{"compound": "CrMn3Te8", "space_group": "R-3m", "system": "sheet, 2 layers", "method": "rVV10", "magnetization M [μB per atom]": 0.9}
{"compound": "MnFe₂Ni₃(100) slab", "space_group": "C2/m", "system": "11.1 Å thin film", "method": "r2SCAN+rVV10", "magnetization M [μB per atom]": 2.0}
{"compound": "Rb₂MnCu₂Te₄", "system": "(110)-oriented slab, ~8 Å thick, indexed on the ordered crystal's axes, outermost Te replaced by S", "method": "DFT-r2SCAN", "magnetization M [μB per atom]": 0.3}
{"compound": "FeCoNi₃(110) slab", "space_group": "Cmcm", "system": "13.8 Å thin film", "method": "BEEF-vdW", "magnetization M [μB per atom]": 1.3}
{"compound": "FeNiGe₄", "space_group": "Cmmm", "method": "DFT-r2SCAN", "magnetization M [μB per atom]": 0.2}
{"compound": "CoPdNi2", "space_group": "P4/mmm", "system": "(110) surface, 9.1 Å film", "method": "DFT-PBEsol", "magnetization M [μB per atom]": 0.9}
{"compound": "BaCo₂F₆(112̄0) slab", "space_group": "P3̄1m", "system": "10.6 Å thin film", "method": "HISS", "magnetization M [μB per atom]": 0.7}
{"compound": "gadolinium chromate(V) zircon(110) slab", "system": "10.1 Å thin film", "method": "DFT-HSE06", "magnetization M [μB per atom]": 1.3}
{"compound": "CoNi₂Cu₂", "space_group": "P3̄m1", "method": "DFT-PBEsol", "magnetization M [μB per atom]": 0.6}
{"compound": "Mn₃V₂PtC₂", "space_group": "Cm", "method": "AM05", "remark": "doubtful", "magnetization M [μB per atom]": 0.5}
{"compound": "vanadium dioxide(R)", "system": "(101) surface plane, 4.8 Å thin film", "method": "DFT-PBEsol", "magnetization M [μB per atom]": 0.3}
{"compound": "plutonium oxyfluoride (PuOF)", "space_group": "P4/nmm", "system": "(100) surface plane, 7.8 Å thin film", "method": "r2SCAN+SOC", "magnetization M [μB per atom]": 1.6}
{"compound": "BaVF₆(112̄0) slab", "space_group": "R3̄m", "system": "11.1 Å thin film", "method": "HISS", "magnetization M [μB per atom]": 0.1}
{"compound": "MnNiV₂O₇", "space_group": "C2", "method": "DFT-HSE06", "remark": "not the ground state; doubtful: it relaxed to a cell whose proportions differ from the given one's by over 8%", "magnetization M [μB per atom]": 0.6}
{"compound": "CrRh(110) slab", "space_group": "P4/mmm", "system": "5.5 Å thin film", "method": "DFT-r2SCAN", "magnetization M [μB per atom]": 1.8}
{"compound": "ZnRhF₆", "space_group": "R3̄", "method": "DFT-PBEsol", "magnetization M [μB per atom]": 0.1}